Compound  Symmetry  Case  Theory  Remark  Result
V₃As₂Se₃  #189  [0001], [11̄00] shear strain component = +3%  PBEsol  not the ground state  mean nearest-neighbor separation 2.474 Å; minimum distance from V to its nearest neighbors 2.416 Å; distance from vanadium to the furthest atom in its first coordination sphere 2.719 Å
ordered Sn₀.₇₅Ge₀.₂₅S₀.₂₅Se₁.₇₅  -  ultrathin sheet, in-plane ε_xx = ε_yy = -1%  PBEsol  -  mean nearest-neighbor separation 2.599 Å; z_max − z_min of the atomic positions 3.332 Å; minimum distance from S to its nearest neighbors 2.406 Å; distance from sulfur to the furthest atom in its first coordination sphere 2.581 Å
Ca2ZrTiO6  Pmm2  on the lattice of Pb2ZrTiO6  PBEsol  -  mean nearest-neighbor separation 2.013 Å; Ca-site bond length averaged over the 8 nearest neighbours 2.651 Å
GaInCdO₄  #74  -2.25% equibiaxial strain in (100), other strain components zero  PBE  -  mean nearest-neighbor separation 2.057 Å; minimum distance from Cd to its nearest neighbors 2.161 Å; distance from cadmium to the furthest atom in its first coordination sphere 2.174 Å
AlBiPAs  #156  lattice fixed to that of InAlPAs  PBEsol  -  mean nearest-neighbor separation 2.393 Å; Bi-site bond length averaged over the 4 nearest neighbours 2.662 Å
GaAlSe₂Te  #160  lattice fixed to that of ScGaSe₂Te  PBE+D3(BJ)  -  mean nearest-neighbor separation 2.649 Å; Al-site bond length averaged over the 6 nearest neighbours 2.659 Å
MnCrSe₂  #44  lattice fixed to that of CrMnTe₂  PBE  -  mean nearest-neighbor separation 2.816 Å; Se-site bond length averaged over the 6 nearest neighbours 2.857 Å
zinc-blende ZnS  F-43m  +2% biaxial strain in the (001) plane, other dimensions held  PBEsol  -  mean nearest-neighbor separation 2.351 Å; minimum distance from S to its nearest neighbors 2.351 Å; distance from sulfur to the furthest atom in its first coordination sphere 2.351 Å
hcp potassium  #194  -  PBEsol  doubtful  mean nearest-neighbor separation 4.645 Å; a-axis lattice constant 4.652 Å; closest interatomic contact involving potassium 4.645 Å
ZrN (zirconium nitride)  #194  [112̄0], [0001] shear strain component = +0.75%  PBE  -  mean nearest-neighbor separation 2.286 Å; minimum distance from N to its nearest neighbors 2.286 Å; distance from nitrogen to the furthest atom in its first coordination sphere 2.301 Å
TaSi₅C₆  #156  +3% equibiaxial strain in (0001), other strain components zero  PBE  -  mean nearest-neighbor separation 1.945 Å; minimum distance from Si to its nearest neighbors 1.917 Å; distance from silicon to the furthest atom in its first coordination sphere 1.964 Å
Ti4AlN3  P63/mmc  +3% biaxial strain in the (0001) plane, other dimensions held  PBEsol  -  mean nearest-neighbor separation 2.202 Å; minimum distance from Al to its nearest neighbors 2.872 Å; distance from aluminum to the furthest atom in its first coordination sphere 3.053 Å
Al₇Pt₃  #229  lattice fixed to that of Pt₃Ga₇  LDA  -  mean nearest-neighbor separation 2.542 Å; Al-site bond distance averaged over the first neighbor shell 2.641 Å
ordered In₀.₇₅Ga₀.₂₅P₀.₇₅Sb₀.₂₅  #25  [001], [100] shear strain component = +2.25%  PBEsol  -  mean nearest-neighbor separation 2.499 Å; minimum distance from Sb to its nearest neighbors 2.739 Å; distance from antimony to the furthest atom in its first coordination sphere 2.760 Å
rutile GeO2  P42/mnm  +1.12% shear strain between [110] and [001]  PBEsol  -  mean nearest-neighbor separation 1.880 Å; minimum distance from Ge to its nearest neighbors 1.877 Å; distance from germanium to the furthest atom in its first coordination sphere 1.918 Å
ordered Hg₀.₂₅Cd₀.₇₅S₀.₇₅Se₀.₂₅  #156  lattice fixed to that of HgZn₃S₃Se  PBE  -  mean nearest-neighbor separation 2.432 Å; Cd-site bond length averaged over the 4 nearest neighbours 2.450 Å
ScTaO₄ (scandium tantalate)  #7  +2% equibiaxial strain in (010), other strain components zero  r2SCAN  -  mean nearest-neighbor separation 1.988 Å; minimum distance from Sc to its nearest neighbors 2.100 Å; distance from scandium to the furthest atom in its first coordination sphere 2.317 Å
LiSbSe₂  -  ultrathin sheet, in-plane ε_xx = ε_yy = +1%  PBEsol  -  mean nearest-neighbor separation 2.644 Å; z_max − z_min of the atomic positions 8.628 Å; minimum distance from Se to its nearest neighbors 2.505 Å; distance from selenium to the furthest atom in its first coordination sphere 2.935 Å
HfNiSn (hafnium nickel tin)  #216  lattice fixed to that of HfPdSn  LDA  -  mean nearest-neighbor separation 2.701 Å; Ni-site bond length averaged over the 8 nearest neighbours 2.701 Å
Sn₂Ga₂Pd₃  #8  lattice fixed to that of Ni₃Ga₂Sn₂  PBE  -  mean nearest-neighbor separation 2.521 Å; Pd-site bond distance averaged over the first neighbor shell 2.622 Å
PbF4  I4/mmm  on the lattice of SnF4  PBE+D3(BJ)  -  mean nearest-neighbor separation 2.034 Å; Pb-site bond length averaged over the 6 nearest neighbours 2.050 Å
Sn₂Cu₃Ag₃  #6  -3% equibiaxial strain in (001), other strain components zero  PBEsol  -  mean nearest-neighbor separation 2.671 Å; minimum distance from Cu to its nearest neighbors 2.646 Å; distance from copper to the furthest atom in its first coordination sphere 2.960 Å
Ga6AlInP8  Pm  +1.6% uniaxial strain along [010], other dimensions held  PBE  -  mean nearest-neighbor separation 2.396 Å; minimum distance from In to its nearest neighbors 2.519 Å; distance from indium to the furthest atom in its first coordination sphere 2.549 Å
hexagonal lanthanum oxide  #164  +3% equibiaxial strain in (0001), other strain components zero  PBEsol  -  mean nearest-neighbor separation 2.477 Å; minimum distance from O to its nearest neighbors 2.406 Å; distance from oxygen to the furthest atom in its first coordination sphere 2.763 Å